Calculated properties

C6H8BKN4 [Cmc21] by HSE06 -> calculated monolayer band gap 5.92 eV
BaThBr6 [Pmma] by HSE06 -> calculated monolayer band gap 4.05 eV
PdPtSe4 (palladium platinum selenide) [C2/m, no. 12] by HSE06 -> calculated monolayer band gap 1.16 eV
ClCo2F3 [C2/m, no. 12] by HSE06 -> calculated monolayer band gap 4.77 eV
BH4NaO4 [P2_1/c, no. 14] by HSE06 -> calculated monolayer band gap 6.39 eV
AsPSb2 [Cm, no. 8] by HSE06 -> calculated monolayer band gap 1.02 eV
AlAsO3 [R-3] by HSE06 -> calculated monolayer band gap 6.01 eV
Ca2P2S6 [R-3, no. 148] by HSE06 -> calculated monolayer band gap 3.95 eV
CaSnS2 (calcium tin sulfide) [P2_1/m, no. 11] by HSE06 -> calculated monolayer band gap 1.39 eV
C6H10CdN4O8S2 [P2_1/c, no. 14] by HSE06 -> calculated monolayer band gap 5.99 eV
O3PdS [P2_1/m, no. 11] by HSE06 -> calculated monolayer band gap 3.23 eV
C6H8AgBrN2 [P2_1/c, no. 14] by r²SCAN+rVV10 -> calculated monolayer band gap 3.10 eV
CsLiO [Cmce] by HSE06 -> calculated monolayer band gap 1.78 eV
ClHPaSe [R3m, no. 160] by r²SCAN+rVV10 -> calculated monolayer band gap 0.00 eV, calculated band gap of the insulating spin channel in the monolayer 2.76 eV
Pb4Bi2Te2Se5 [R-3m] by HSE06 -> calculated monolayer band gap 0.98 eV
C14H12FeN2O6 [C2/c, no. 15] by HSE06 -> calculated monolayer band gap 2.51 eV